[HSE06-D3//r2SCAN+rVV10] acetic acid adsorbed on amorphous Ta2O5 with 4.7 OH per nm², coverage 0.79 per nm², intact (remark: not checked against measurements; one small patch, and a learned potential made the glass; the surface is metastable, as it has a lower form; at best metastable, as a reacted form is lower in r2SCAN+rVV10): adsorption energy (negative if bound) = -1.29 eV
[DD-r2SCAN] ordered Hf0.5Zr0.5O2 (Pc), H at an interstitial site adjacent to a vacancy on the O sublattice (H(i)–V(O)), at an O site coordinated by 2 Hf and 1 Zr (mean distance 2.11 Å), magnetic moment 1 μB in charge state +2 and 0 μB in charge state +1, metastable configuration in charge state +2 (remark: one charge is never the lowest (negative U); the pair isn't bound at some charges; such values missed their lab check): relaxation energy (charge +2, from the geometry of charge +1) = 0.92 eV
[optB88-vdW on rev-vdW-DF2 geometries] clean AlN(10-10) surface, ordered monolayer of the carboxylic acid C7H5F9O2 (R-COOH → RCOO* + H*, R = 1H,1H,2H,2H-perfluorohexyl, H* on a surface anion), 1-molecule cell, 3.24 molecules/nm² (remark: this kind of calculation missed its lab check; such changes were mostly too negative): change in work function on coating (the step in the vacuum level, with no band bending) = -0.04 eV
[RPBE ΔSCF on r2SCAN+rVV10 geometries] Ru(0001) with one hcp-bound O atom per four top-layer Ru atoms (2×2 periodicity), F atom (bonded to Ta, and to Ru of the surface) of intact adsorbed TaF5, 0.99 nm⁻² coverage (remark: not checked against measurements): core-level F 1s binding-energy shift (relative to F bonded to Ta in gaseous TaF5, a mean over 5 such atoms, after adding the adsorbate-free surface's work function) = -3.40 eV
[r2SCAN+rVV10 on r2SCAN geometries] TaN (Fm-3m), (110) cleavage, cleavage across an interplanar gap of 1.55 Å, exposing Ta and N atoms on each side (remark: not checked against measurements; in r2SCAN the structure is unstable, or nearly so, even before it's strained; r2SCAN probably overstates the clean faces' magnetism): peak traction (in rigid separation, estimated at r2SCAN's peak opening) = 40.3 GPa
[r2SCAN molecular dynamics] clean monoclinic ZrO2(-111) surface, recoil ejection of Zr from the surface, kick along the outward normal to the Zr atom, which has 6 Zr-O bonds to the surface and lies 0.90 Å below the highest atom, 1.33 nm² cell at 0 K, one trajectory after a recoil of 18.23 eV, the departing fragment being the kicked atoms with any ligands that hung on them, less any that have broken away: magnetic moment within the departing fragment's atomic spheres (at 8.68 fs) = 0.00 μB, magnetic moment within the departing fragment's atomic spheres (at 18.25 fs) = 0.00 μB, magnetic moment within the departing fragment's atomic spheres (at 27.19 fs) = 0.00 μB, magnetic moment within the departing fragment's atomic spheres (at 39.89 fs) = 0.00 μB, magnetic moment within the departing fragment's atomic spheres (at 55.11 fs) = 0.00 μB, magnetic moment within the departing fragment's atomic spheres (at 77.9 fs) = 0.00 μB
[DFT-r2SCAN] cubic Sc2O3 (Ia-3), Sn migration by the vacancy mechanism, path: the lowest for long-range travel, on Sc's site, paired with a vacancy of Sc, charge -2 (remark: a rival form or path lies close; not checked against measurements): lowest principal value of the saddle's elastic dipole less the ground state's orientation average (positive if it expands the crystal) = -8.6 eV, middle principal value of the saddle's elastic dipole less the ground state's orientation average (positive if it expands the crystal) = 1.1 eV, highest principal value of the saddle's elastic dipole less the ground state's orientation average (positive if it expands the crystal) = 14.9 eV
[ωB97M-V//r2SCAN+rVV10] α-AlF3(11-20) slab, ligand transfer F* + Sn(acac)2 → acac* + SnF(acac), which hands acac to a top Al atom (originally bonded to 5 F), 1.39 nm² supercell (remark: not checked against measurements): energy of the most strongly bound state found (relative to the separated reactants) = -3.99 eV, reaction energy (from the most strongly bound state found to the separated products) = 2.26 eV
[DD-PBE0] missing oxygen atom in amorphous In-Ga-Sn oxide with In, Ga and Sn in the atomic ratio 1:1:1, 12 sampled electron trap sites, E_F at the CBM (remark: a learned potential made the glass; not checked against measurements): share of sites whose stable charge is +2 = 58 %, share of sites whose stable charge is 0 = 42 %
[r2SCAN + T-matrix and Boltzmann transport] bixbyite In2O3 (Ia-3), Co on In's site, S6-symmetric In site, charge +1, 1 unpaired electron, no free-carrier scattering, 1e20 defects/cm³ (remark: this method missed its lab check on dopants that give free carriers; leaves out scattering by the defect's spin or reorientation; the change in the bonds probably reaches beyond the atoms calculated): mean phonon-defect scattering rate from the mass change alone (0.5 THz) = 0.0037 ns⁻¹, mean phonon-defect scattering rate from the mass change alone (1 THz) = 0.056 ns⁻¹, mean phonon-defect scattering rate from the mass change alone (1.5 THz) = 0.29 ns⁻¹, mean phonon-defect scattering rate from the mass change alone (2 THz) = 0.97 ns⁻¹, mean phonon-defect scattering rate from the mass change alone (3 THz) = 9.7 ns⁻¹, mean phonon-defect scattering rate from the mass change alone (4 THz) = 22 ns⁻¹
[ωB97M-V/C-PCM//B3LYP-D4] Ge–O bond cleavage in Ge(OH)3-OSiH3 (a cluster model of SiGe oxide) by H3PO4 in aqueous solution, cluster-continuum, 1 added explicit waters, etchant at 1 M, addition–elimination via an adduct (remark: this method missed its lab check; the change with temperature is unreliable): log10 of the Eyring rate per bond in s⁻¹ (80 °C, 1 mol/L of etchant) = 5.3, log10 of the Eyring rate per bond in s⁻¹ (160 °C, 1 mol/L of etchant) = 4.6
[DFT-HSE06] F-decorated N vacancy close to the interface of Si3N4 on Si(001), 0.3 Å from interface 1 on the amorphous Si3N4 side (remark: one site in one model; the defect moves or rebonds away from this site; includes a wider rearrangement of the stack; its depth differs with its charge; this method missed its lab check): transition level above valence band of Si (+1/0) = 0.55 eV
[DFT-r2SCAN] amorphous Ga-Zn oxide (Ga:Zn = 1:1), O atom (bonded to 2 Ga and 1 Zn; 2.78 Å from the defect) at interstitial H (charge +1; as a hydroxyl; nearest metals Ga at 2.4 Å, Zn at 2.4 Å, Ga at 2.7 Å, Ga at 2.7 Å and Zn at 2.9 Å) (remark: such values missed their lab check; a learned potential made the glass; includes a lasting rearrangement of the glass): quadrupole coupling C_Q of ¹⁷O = 5.87 MHz, field-gradient asymmetry η = 0.43
[TASK] N on O's site near the interface of amorphous Al2O3 on amorphous InGa3Zn2O8, 5.2 Å into the amorphous Al2O3 from interface 1, at a site bonded to 4 Al (remark: one site in one model; shallow levels aren't counted; includes a wider rearrangement of the stack; a more oxidized form may be more stable): stable charge with the Fermi level at the VBM of amorphous InGa3Zn2O8 = 5 e, stable charge with the Fermi level at the CBM of amorphous InGa3Zn2O8 = -1 e
[PBEsol + non-self-consistent spin-orbit coupling on rescaled r2SCAN geometries] PdSi (Pnma), unsupported 1.68-nm-thick nanosheet with (100) faces, made, 24-atomic-layer slab, both surfaces Si-terminated, unrelaxed spacing of 0.97 Å to the subsurface Pd layer, T = 300 K, transport along [001] (remark: not checked against measurements): ballistic conductance per width (Fermi level shifted by -0.2 eV) = 6.79 G₀/nm, ballistic conductance per width (Fermi level shifted by -0.1 eV) = 7.89 G₀/nm, ballistic conductance per width (Fermi level shifted by +0.1 eV) = 6.64 G₀/nm, ballistic conductance per width (Fermi level shifted by +0.2 eV) = 6.10 G₀/nm
[rev-vdW-DF2] reaction Al(dmap)I* → Al(dmap)* + I* on Al/Cu-terminated η2-CuAl(001) (axes b < c < a), dmap: 1-dimethylamino-2-propoxide (remark: this method missed its lab check; the saddle has no imaginary mode on a rigid slab): activation barrier from the adsorbed reactant = 0.25 eV
[DFT-HSE06] t-phase Hf0.25Zr0.75O2 (P42/nmc) with 6.25% Ga (cation-site basis) and 1.56% compensating O vacancies (O-site basis), zero stress, one Zr23Hf7Ga2O63 special quasirandom structure (SQS) (remark: not checked against measurements): shortest edge of the pseudocubic cell = 5.061 Å, middle edge of the pseudocubic cell = 5.062 Å, longest edge of the pseudocubic cell = 5.193 Å
[HSE06 ΔSCF on r2SCAN+rVV10 geometries] hydroxylated anatase TiO2(001) surface (4.7 terminal OH/nm²), surface O atom (bonded to H and Ti, and to Zr of the adsorbate; donating an H bond to O; 0.1 Å below the adsorbate-free surface's top heavy atom) beside reacted Zr(NMe2)4 (turned into C8H26N4Zr (with H2 from the slab, on O)), 0.78 nm⁻² coverage (remark: its lab check passed, but had no case like this; the real surface's full reconstruction is left out; other products may be lower): core-level O 1s binding energy (from the vacuum level of the adsorbate-free surface, calibrated to one measured line) = 537.06 eV, core-level O 1s binding-energy shift (relative to the substrate's own line) = 1.30 eV
[DFT-HSE06] Si-I, single vacancy adjacent to a substitutional Sb atom (V(Si)–Sb(Si)), most favourable atomic arrangement for each defect charge (remark: the spin is unsure): transition level above the valence band top at a hydrostatic volume change of -1.5% (+1/0) = 0.187 eV, transition level above the valence band top at a hydrostatic volume change of +1.5% (+1/0) = 0.231 eV, transition level above the valence band top at +2% biaxial strain in the (001) plane in the most favourable orientation (+1/0) = 0.091 eV, transition level above the valence band top at -1% strain under uniaxial stress along [110] in the most favourable orientation (+1/0) = 0.099 eV, transition level above the valence band top at +1% strain under uniaxial stress along [110] in the most favourable orientation (+1/0) = 0.194 eV
[DFT-HSE06] cubic diamond (C), substitutional S atom adjacent to a substitutional N atom (S(C)–N(C)), charge +2, spin 1/2, about C3v symmetry, nucleus: C with 4 C at 1.52 to 1.54 Å, 5.35 Å from the atom with the most spin, mean of 3 alike: isotropic ¹³C hyperfine coupling a = 7.57 MHz, axial ¹³C hyperfine coupling b (A∥ = a + 2b) = 0.98 MHz, net spin on the atom (in its Voronoi cell) = 0.007 electrons, net s spin on the atom (in its PAW sphere) = 0.001 electrons, net p spin on the atom (in its PAW sphere) = 0.004 electrons
[r2SCAN on HSE06 geometries] wurtzite ZnO (P6_3mc), Si dopant on a Zn site adjacent to an Ag dopant on a Zn site (Si(Zn)–Ag(Zn)), charge +2, spin 1/2, about C1 symmetry, nucleus: O with 3 Zn at 1.93 to 2.02 Å and 1 Ag at 2.09 Å, 2.09 Å from the atom with the most spin: quadrupole coupling eQVzz/h of ¹⁷O = -1.42 MHz, net spin on the atom (in its Voronoi cell) = 0.117 electrons
[DFT-r2SCAN] amorphous oxide of In and Zn in the atomic ratio 1:2, O atom (bonded to 1 In and 3 Zn; 3.82 Å from the defect) at an O vacancy (charge +2; the missing O was bonded to 2 In and 2 Zn; nearest metals Zn at 2.2 Å, Zn at 2.7 Å, In at 2.8 Å, In at 3.0 Å and Zn at 3.1 Å) (remark: not checked against measurements; a learned potential made the glass; without the cell's charged background, about 0.2 eV higher per unit of positive charge; with the core hole its sign may differ): initial-state O 1s binding-energy shift (relative to its element's mean in the defect-free film) = 0.32 eV, initial-state O 1s binding-energy shift (relative to the same atom without the defect) = 0.06 eV
[DFT-r2SCAN] corundum (Al2O3), Y dopant on an Al site adjacent to a F dopant on an O site (Y(Al)–F(O)), charge -1, atom: Y with 6 O at 2.11 to 3.01 Å and 1 F at 2.14 Å, part of the defect: Bader charge of Y (ground state) = 2.00 e
[HSE06 ΔSCF on r2SCAN+rVV10 geometries] α-cristobalite SiO2(101) at a surface fluorine coverage of 4.9 nm⁻², N atom (in C6H18N3Zr; bonded to 2 C and Zr, and to Si of the surface) of reacted Zr(NMe2)4 (split into C6H18FN3Zr (with F from the slab, on O and Si) and C2H6N (on Si)), 0.61 nm⁻² coverage (remark: its lab check passed, but had no case like this; other products may be lower): core-level N 1s binding energy (from the vacuum level of the adsorbate-free surface, calibrated to one measured line) = 405.28 eV